Task: estimate the DFT-PBEsol result for Ti substituting for Fe in LiFeW2O8 in C2/c (1 in 4) (remark: not the ground state; doubtful: two programs disagree under PBEsol).
Answer: substitutional energy -5.6 eV

Q: What does DFT-r2SCAN give for the (010) surface of Ta11Nb in Cmmm (20.9 Å film)?
A: The work function φ is 4.8 eV.

Q: What does r²SCAN+SOC give for a Mo substitutional on Ti (Mo(Ti)) in tetragonal Ti2NbSn in P4/mmm, tetragonal (1 out of 16)?
A: The density of states within about 0.4 eV of the Fermi energy is 0.766 states/eV per atom.

Q: What does OFR2 give for trigonal NbTi2C3 in P-3m1, trigonal?
A: The density of states within about 0.4 eV of the Fermi energy is 0.272 states/eV per atom.

Q: What does vdW-DF give for orthorhombic YFeO3(100) in Pnma, orthorhombic (d_slab = 11.1 Å)?
A: The net magnetization is 0.7 Bohr magnetons per atom.

Task: estimate the MS0 result for the (11-20) surface of Sc2PBi in R3m (3.7 Å film) (remark: doubtful: it includes the strain energy of another functional's geometry).
Answer: γ_surf 0.9 J/m2

Q: What does DFT-HSE06 give for trigonal Rh2Au3Zn4(10-10) in P-3m1, trigonal (d_slab = 3.7 Å) (remark: doubtful: it includes the strain energy of another functional's geometry)?
A: The γ_surf is 1.3 J/m2.

Task: estimate the optB88-vdW result for rhombohedral TaWS2Se2 in R3m, rhombohedral.
Answer: density of states within about 0.4 eV of the Fermi energy 0.369 states/eV per atom

Q: What does DFT-PBEsol give for an In substitutional on Cm (In(Cm)) in cubic CmO2 in Fm-3m, cubic (1 out of 8)?
A: The total magnetization of the cell is 41 Bohr magnetons and the maximum local spin moment is 5.718 Bohr magnetons.

Measurements on Fe3Al (Fm-3m) find an ordered moment of 1.46 μB (D03, for Fe, Fe1 site).
Q: What does DFT-HSE06 give for D03-ordered Fe3Al?
A: The density of states within about 0.4 eV of the Fermi energy is 0.526 states/eV per atom, the electron spin polarization in an energy window around E_F is -55.91 % and the maximum local spin moment is 2.953 Bohr magnetons.

Q: What does DFT-r2SCAN give for monoclinic Ga6Al4P8SbAs in Pm, monoclinic?
A: The V/N is 21 A^3/atom.

Q: What does SevenNet-l3i5 (machine-learned potential) give for tetragonal Ti4Nb4Ir in I4/mmm, tetragonal?
A: The V/N is 17 A^3/atom.

Task: estimate the DFT-r2SCAN result for orthorhombic TiSnSb(100) in Fddd, orthorhombic (d_slab = 8.2 Å).
Answer: mean nearest-neighbour (NN) spacing 2.766 Å, separation of the film's two opposite outermost atomic planes 6.880 Å and minimum interatomic distance 2.693 Å

Task: estimate the DFT-PBEsol result for the (111) surface of Zr6In2N in Fm-3m (15.4 Å film).
Answer: γ_surf 1.7 J/m2

Task: estimate the DFT-r2SCAN result for a Cu substitutional on Pd (Cu(Pd)) (next to 4 Fe and 8 Ni) in tetragonal MnFePd2Ni4 in P4/mmm, tetragonal (25% Cu-doped, under +0.5% (001) epitaxial strain).
Answer: density of states within about 0.4 eV of the Fermi energy 0.531 states/eV per atom, total magnetization of the cell 20.24 Bohr magnetons and maximum local spin moment 3.833 Bohr magnetons

Task: estimate the DFT-HSE06 result for a Ce substitutional on Nb (Ce(Nb)) in triclinic Cu3Nb2O8 in P-1, triclinic (1 out of 4) (remark: not the ground state; doubtful).
Answer: total magnetization of the cell 3 Bohr magnetons and maximum local spin moment 0.744 Bohr magnetons

In experiments on MnS2 (Pa-3), the density is 3.463 g/cm³ (specific gravity relative to water).
Task: estimate the rev-vdW-DF2 result for rhombohedral MnS2 in R-3m, rhombohedral.
Answer: lattice parameter along the a axis 3.301 Å, c lattice constant 33.01 Å, mass per unit volume 3.807 g cm⁻³, mean nearest-neighbour (NN) spacing 2.320 Å and avg. interlayer spacing 5.502 Å

Q: What does r²SCAN+D3(BJ) give for a sheet of Cu2SnBr6?
A: The electron affinity (EA) is 5.4 eV.

Task: estimate the PBEsol+D3(BJ) result for a neutral N vacancy defect (Vac(N)) in orthorhombic H2HgNCl in Pmma, orthorhombic (pure-element reservoirs, 40-atom supercell) (remark: doubtful: it includes the strain energy of another functional's geometry).
Answer: E_f 3.8 eV

Q: What does r²SCAN+SOC give for the (010) surface of Mg2La3Pt2AuIn in Amm2 (13.2 Å film)?
A: The work function φ is 2.7 eV.

Q: What does DD-PBE0 give for a neutral native Cs interstitial (Cs(i)) in monoclinic Cs2HgI4 in P2_1, monoclinic (simulation box of 28 atoms)?
A: The computed width of the largest electronic gap close to E_F is 1.805 eV and the maximum local spin moment is 0.286 Bohr magnetons.

Q: What does DFT-PBEsol give for hexagonal Pd3C in P6_322, hexagonal?
A: The E_form is 0.1 eV/atom.

Q: What does rev-vdW-DF2 give for orthorhombic Cd2Sn4Se5S in Cmmm, orthorhombic?
A: The density of states within about 0.4 eV of the Fermi energy is 0.125 states/eV per atom and the formation energy referenced to the I4/mmm phases of CdSn2S3 and CdSn2Se3 is 4.956 meV per atom.

Task: estimate the DFT (LDA) result for rhombohedral Al5PSb4(11-20) in R3m, rhombohedral (d_slab = 6.4 Å) (remark: doubtful: the gap is so narrow that the bands may be crossed or inverted).
Answer: computed smallest valence-to-conduction band gap at the same k-point 0.151 eV